We ran DFT (PBEsol) on WCo3Al2 (space group P4/mmm) (+1.5% biaxial strain in the (001) plane, other dimensions held) and found that its lowest optical phonon at the zone centre (negative if imaginary) is 121.2 cm⁻¹.
We ran DFT (PBEsol) on Ru2Al3 (space group I4/mmm) and found that its lowest optical phonon at the zone centre (negative if imaginary) is 145.3 cm⁻¹, its resistivity from phonons at 300 K (in the basal plane) is 6.744 μΩ cm, its resistivity from phonons at 300 K (along c) is 22.31 μΩ cm, its electron-phonon coupling constant λ is 0.167 and its electrons' mean free path at 300 K is 21.28 nm.
We ran hybrid DFT (HSE06) on CuSnF6 (space group P-1) (-1.5% strain applied along the [010] axis) and found that its lowest optical phonon at the zone centre (negative if imaginary) is 83.94 cm⁻¹.
When SrSiTeO6 (space group P-6c2) is calculated with DFT (r2SCAN), the lowest optical phonon at the zone centre (negative if imaginary) is 64.66 cm⁻¹, the mean electronic relative permittivity is 3.135, the long-wavelength refractive index (mean over directions) is 1.771 and the birefringence (extraordinary less ordinary index) is -0.135.
We ran PET-MAD-S 1.6 (machine-learned potential) on LaTeF (space group P63/mmc) and found that its lowest optical phonon at the zone centre (negative if imaginary) is 69.80 cm⁻¹, its mean lattice thermal conductivity at 300 K is 4.536 W/(m K), its lattice thermal conductivity across the c axis at 300 K is 4.561 W/(m K), its lattice thermal conductivity along the c axis at 300 K is 4.484 W/(m K) and its mean lattice thermal conductivity at 300 K with a single isotope of each element is 4.625 W/(m K).
We ran r2SCAN+D3(BJ) on MgCdSnS3 (space group P3m1) and found that its lowest optical phonon at the zone centre (negative if imaginary) is 60.67 cm⁻¹, its mean electronic relative permittivity is 9.385 and its long-wavelength refractive index (mean over directions) is 3.063.
We ran MEAM (force field) on MnFe7 (space group Fm-3m) and found that its lowest optical phonon at the zone centre (negative if imaginary) is 97.96 cm⁻¹.
When CdZnSSe (space group P-4m2) is calculated with DFT (PBEsol), the lowest optical phonon at the zone centre (negative if imaginary) is 45.19 cm⁻¹.
When Na2LiAlI4 (space group I4/mmm) is calculated with WC, the lowest optical phonon at the zone centre (negative if imaginary) is -36.11 cm⁻¹.
When antiperovskite Sr3SnO (space group Pm-3m) is calculated with PBEsol+D3, the lowest optical phonon at the zone centre (negative if imaginary) is 88.38 cm⁻¹.
We ran DFT (PBEsol) on Ag4NiAu (space group P4/mmm) (on the lattice of Rh4NiAu) and found that its lowest optical phonon at the zone centre (negative if imaginary) is 73.17 cm⁻¹.
We ran r2SCAN+D3(BJ) on GaCl (space group C2/m) (shear strain of +3.6% between the [100] and [010] directions) and found that its lowest optical phonon at the zone centre (negative if imaginary) is 61.22 cm⁻¹.
We ran DFT (PBEsol) on La2AgCu (space group P4/mmm) and found that its lowest optical phonon at the zone centre (negative if imaginary) is 68.32 cm⁻¹.
When AgCuF6 (space group P312) is calculated with SevenNet-l3i5 (machine-learned potential), the lowest optical phonon at the zone centre (negative if imaginary) is 110.4 cm⁻¹.
We ran SevenNet-l3i5 (machine-learned potential) on TiTaCu (space group P4/nmm) and found that its lowest optical phonon at the zone centre (negative if imaginary) is 84.17 cm⁻¹.
When cubic Laves phase ZrNi2 is calculated with DFT (PBEsol), the lowest optical phonon at the zone centre (negative if imaginary) is 98.23 cm⁻¹.
When Ti2W (space group I4/mmm) is calculated with hybrid DFT (HSE06), the lowest optical phonon at the zone centre (negative if imaginary) is 161.5 cm⁻¹.
We ran PET-OMat-S (machine-learned potential) on Ti4GaSiC2 (space group P-6m2) and found that its lowest optical phonon at the zone centre (negative if imaginary) is 99.73 cm⁻¹.
We ran PET-MAD-S 1.6 (machine-learned potential) on TiO (space group P-62m) ((10-10) in-plane biaxial strain of -1.6%) and found that its lowest optical phonon at the zone centre (negative if imaginary) is 278.2 cm⁻¹.
When InAl2BN4 (space group P-42m) (+1.2% strain applied along the [001] axis) is calculated with DFT (PBEsol), the lowest optical phonon at the zone centre (negative if imaginary) is 204.9 cm⁻¹, the mean lattice thermal conductivity at 300 K is 47.27 W/(m K), the lattice thermal conductivity across the c axis at 300 K is 49.54 W/(m K), the lattice thermal conductivity along the c axis at 300 K is 42.73 W/(m K) and the mean lattice thermal conductivity at 300 K with a single isotope of each element is 47.67 W/(m K).
When Al5P4As (space group I-4m2) (-1.2% strain applied along the [100] axis) is calculated with DFT (r2SCAN), the lowest optical phonon at the zone centre (negative if imaginary) is 91.52 cm⁻¹, the mean lattice thermal conductivity at 300 K is 53.33 W/(m K), the lattice thermal conductivity across the c axis at 300 K is 63.62 W/(m K) and the mean lattice thermal conductivity at 300 K with a single isotope of each element is 53.33 W/(m K).
When Y2IrSi (space group Amm2) (+1% strain applied along the [001] axis) is calculated with DFT (r2SCAN), the lowest optical phonon at the zone centre (negative if imaginary) is 92.06 cm⁻¹.
When VSb2 (space group I4/mcm) ((110) in-plane biaxial strain of -2%) is calculated with DFT (r2SCAN), the lowest optical phonon at the zone centre (negative if imaginary) is 115.2 cm⁻¹.
We ran DFT (r2SCAN) on CaCuO2 (space group P4/mmm) and found that its lowest optical phonon at the zone centre (negative if imaginary) is 142.0 cm⁻¹.